Computed values

crystal & space group & system & theory & remark & result & measured \\
\hline
tetragonal Ti$_2$CN & No. 141 & - & GGA-PBEsol & - & average volume per atom 10 Å^3/atom & - \\
monoclinic Ag$_2$PbSnS$_2$Se$_2$ & No. 5 & - & PET-MAD-S 1.6 (machine-learned potential) & - & E$_{form}$ -0.4 eV/atom & - \\
Pb3S2Se & P-3m1 & - & LDA & - & elastic constant C$_{44}$ 54.88 GPa; ν (Hill average) 0.268; aggregate compressional wave velocity V$_P$ 3.625 km/s; shear sound speed (polycrystalline) 2.040 km/s; Debye temperature derived from elastic moduli 228.9 K & - \\
tetragonal Ga$_4$AsPSb$_2$ & No. 82 & - & SCAN+rVV10 & - & calculated band gap 0.7 eV & - \\
FeB-type HfSi & - & - & PET-OMAD-S (machine-learned potential) & without LO-TO splitting & highest-frequency Γ mode without LO–TO splitting 395 1/cm & - \\
monoclinic CdZn$_4$O$_5$ & No. 12 & lattice parameters set to MgZn$_4$O$_5$ values & HSE06 & - & calculated band gap 2.5 eV & - \\
cubic MgZrIrIn & No. 216 & - & LDA & - & elastic constant C$_{44}$ 102.7 GPa; ν (Hill average) 0.342 & - \\
trigonal In$_2$GaAlP$_4$ & No. 156 & P = 2 GPa & DD-r2SCANH & - & calculated band gap 1.8 eV & Al0.25Ga0.25In0.5P (alloy, F-43m) at ambient pressure: band gap 2.25 eV (disordered alloy, at direct-indirect crossover composition) \\
tetragonal ZrNbSe$_4$ & No. 119 & - & HSE06 & doubtful: it includes the strain energy of another functional's geometry & E$_{form}$ -1.0 eV/atom & - \\
Ir2CuMg & Cmm2 & - & GGA-PBEsol & doubtful: it relaxed to a cell whose proportions differ from the given one's by over 8% & average volume per atom 14 Å^3/atom & - \\
trigonal KAgSnF$_6$ & No. 149 & - & mTASK & - & conduction-band effective mass 0.88 m_0 & - \\
TiTa2Ru3 & P4/mmm & - & PET-OMAD-S (machine-learned potential) & - & Hill shear modulus 72.77 GPa; VRH-averaged elastic modulus E 198.3 GPa; elastic constant C$_{11}$ 343.7 GPa; elastic constant C$_{12}$ 149.0 GPa; elastic constant C$_{13}$ 219.3 GPa; elastic constant C$_{33}$ 300.3 GPa & - \\
Hf2CN4 & P-3m1 & +2% uniaxial strain along [0001] & SCAN & - & calculated E$_g$^dir 3.102 eV & - \\
tetragonal Zr$_4$NiCo & No. 97 & - & HISS+SOC & - & average volume per atom 18 Å^3/atom & - \\
tetragonal Sn$_2$C$_3$ & No. 119 & - & TM & - & E$_{form}$ 1.1 eV/atom & - \\
Al2B3N4As & Imm2 & - & r²SCAN & - & bulk modulus K 233 GPa & - \\
cubic K$_2$RuBr$_6$ & No. 225 & - & OFR2 & - & density of states within about 0.2 eV of the Fermi energy 0.573 states/eV per atom; degree of spin polarisation around E$_F$ -99.96 %; maximum local spin moment 1.383 μ_B & - \\
rhombohedral In$_2$Al$_3$P$_4$Sb & No. 160 & (11$\bar{2}$0)-plane biaxial strain: +2% & DSH & - & calculated band gap 1.0 eV & - \\
monoclinic In$_3$AlSb$_2$As$_2$ & No. 5 & P = 1 GPa & DD-r2SCANH+SOC & - & calculated E$_g$^dir 0.822 eV & - \\
hexagonal SrO & No. 194 & - & r²SCAN & - & Hill shear modulus 49.12 GPa; VRH-averaged elastic modulus E 124.7 GPa; elastic constant C$_{11}$ 155.8 GPa; elastic constant C$_{12}$ 68.07 GPa; elastic constant C$_{13}$ 32.65 GPa & SrO (Fm-3m): Young's modulus 146.9 GPa (240 K, Hill average of single-crystal elastic constants); SrO (rocksalt, Fm-3m): shear modulus 59 GPa \\
cubic Ni$_4$In$_5$Sn$_3$ & No. 215 & - & SCAN & doubtful & ΔH$_{mix}$ relative to NiSn$_2$ (Fm$\bar{3}$m) and NiIn$_2$ (Fm$\bar{3}$m) -31.61 meV/atom & - \\
orthorhombic LaMoN$_3$ & No. 63 & - & GGA-PBEsol & doubtful & ε(0) 28 & - \\
rhombohedral SiBr$_3$ & No. 148 & P = 3 GPa & HSE06+D3 & - & volume change -22.42 % & - \\
orthorhombic TiNbSi$_2$ & No. 71 & lattice parameters set to TiVSi$_2$ values & HSE12+SOC & - & density of states within about 0.2 eV of the Fermi energy 0.333 states/eV per atom; mean Fermi speed 7.333 10⁵ m/s & - \\
orthorhombic Sr$_2$Y$_2$AgAuSe$_6$ & No. 38 & - & r²SCAN & - & average volume per atom 26 Å^3/atom & - \\
monoclinic NaMg$_2$InSeS$_3$ & No. 8 & - & PET-OMAD-S (machine-learned potential) & - & Hill shear modulus 11.93 GPa; VRH-averaged elastic modulus E 32.83 GPa; maximum phonon frequency at Γ (simulation cell) 330.6 1/cm; ΔH$_{mix}$ relative to NaMg$_2$InSe$_4$ (I$\bar{4}$2m) and NaMg$_2$InS$_4$ (I$\bar{4}$2m) 1.817 meV/atom; ν (Hill average) 0.376; aggregate compressional wave velocity V$_P$ 4.489 km/s & - \\
CaIr2Al3 & P4/mmm & - & rev-vdW-DF2 & without LO-TO splitting & highest-frequency Γ mode without LO–TO splitting 402 1/cm & - \\
cubic TiRuCoGa & No. 216 & P = 8 GPa & rSCAN & - & density of states within about 0.2 eV of the Fermi energy 0.108 states/eV per atom & - \\
Hg2CdSTe2 & Cm & - & Stillinger-Weber (force field) & - & Hill shear modulus 18.05 GPa; VRH-averaged elastic modulus E 48.12 GPa; ν (Hill average) 0.333; aggregate compressional wave velocity V$_P$ 3.152 km/s; shear sound speed (polycrystalline) 1.578 km/s; Debye temperature derived from elastic moduli 168.5 K & - \\
4H-SnS$_2$ & - & shear strain of +1.12% between the [1$\bar{1}$00] and [0001] directions & r2SCAN+D3(BJ) & - & calculated E$_g$^dir 1.885 eV & unstrained SnS2 (CdI2 type, P-3m1): smallest direct gap 2.88 eV (single crystal, forbidden direct transitions, optical absorption) \\
orthorhombic BaSr$_5$Si$_2$O$_{10}$ & No. 42 & (001)-plane biaxial strain: -3.6% & PET-OMAD-S (machine-learned potential) & - & energy relative to the unstrained structure 19.94 meV/atom; average in-plane stress (σ$_{xx}$ + σ$_{yy}$)/2 (tensile > 0) -6.356 GPa & - \\
tetragonal Nb$_4$Si$_3$GeS$_4$ & No. 121 & - & TM & doubtful: it includes the strain energy of another functional's geometry & E$_{form}$ -0.8 eV/atom & - \\